compound  space group  system  functional  result  experiment
LaY  #187  under 4 GPa  r²SCAN  cell volume per atom 31.8 Å^3/atom  -
MoSe2  -  isolated sheet, biaxial in-plane strain ε = -0.5%  PBEsol  energy relative to the unstrained structure 0.850 meV/atom; mean in-plane 2D stress (positive = tensile) -0.735 N/m  -
ordered In0.5Al0.5P  #115  -0.8% biaxial strain parallel to (001)  PW91  minimum optical phonon frequency ω_min at the Γ point (imaginary modes negative) 99.30 cm-1  -
Zr3NiGe3  C2/m  -  PBE  cell volume per atom 17.6 Å^3/atom  -
B2NP  #156  ε_[1-100] = +1%, uniaxial  r²SCAN  energy relative to the unstrained structure 1.070 meV/atom; uniaxial stress (tension positive) 4.053 GPa  -
CuAu-ordered In0.5Ga0.5Sb  -  -  MACE-MPA-0 (machine-learned potential)  structural energy difference relative to the P3m1 form -7.89 meV/atom  -
HfTaC2  P-4m2  +1% biaxial strain in the (100) plane  PBEsol  cell volume per atom 14.8 Å^3/atom  -
FePtPdNi  #47  -2.4% biaxial strain parallel to (001)  PBE  lattice parameter a 3.585 angstrom; lattice parameter b 3.751 angstrom; cell length c 3.971 angstrom; volumetric mass density 12.94 g/cm³; mean nearest-neighbor separation 2.594 angstrom; min. Pd–1NN distance 2.594 angstrom  -
Mg2ZnO3  #186  -  MACE-MPA-0 (machine-learned potential)  cell volume per atom 12.2 Å^3/atom  -
BaSrNb2O6  P4/mmm  -  LDA  enthalpy of formation -3.46 eV/atom  -
W  #229  -  RPBE  B0 295 GPa  bulk modulus = 323 GPa (298 K)
FeB-type YPt  -  ε_[001] = +2.4%, uniaxial  PBEsol  cell volume per atom 21.5 Å^3/atom  -